First-principles data

With vdW-DF3-opt1, we obtain for orthorhombic TiMo2Al9 (Fmmm) a volume of 15.0 Å³ per atom.